Calculated properties

Formula; Case; Method; Remark; Energy released on binding a free S atom, with the defect in charge state +1 both before and after [eV]; Energy released on binding a free S atom, with the defect in charge state 0 both before and after [eV]; Energy released on binding a free S atom, with the defect in charge state -1 both before and after [eV]; E_bind relative to an isolated S atom (Fermi energy at the 4H-SiC VBM, positive for exothermic binding) [eV]; S binding energy relative to the gas-phase atom (positive when bound, EF midway between the VBM and CBM of 4H-SiC) [eV]; Binding energy relative to an isolated S atom with the Fermi level at the conduction band minimum of 4H-SiC (positive = bound) [eV]
near-interface C dangling bond (three C–Si back bonds) in polar-face 4H-SiC/SiO2 after S addition; distance from interface 2 1.0 Å, within 4H-SiC, (000-1) C-face in contact with SiO2; HISS; "one site in one model; the site was built around H, so may be tight; a lower structure may be missing; not checked against measurements"; 2.49; 1.59; 1.77; 2.33; 1.59; 1.77